DFT results

- N on Si's site near the interface of SiO2 on Si(001), 1.5 Å into the Si from interface 2, at a site bonded to 2 O + 2 Si: HSE06 (remark: one site in one model; this method missed its lab check) isotropic Si-29 hyperfine coupling constant of the atom with the largest spin density, charge state -2 -379.8 MHz
- gallium dangling bond bonded to three N with Si substituted for the gallium atom, near the interface of Si3N4 on the polar faces of GaN, interface 1 (Si3N4 on Ga-polar GaN(0001)), 0.6 Å into the GaN: HSE06 (remark: one site in one model; this method missed its lab check) isotropic Si-29 hyperfine coupling constant of the atom with the largest spin density, charge state +1 -651.4 MHz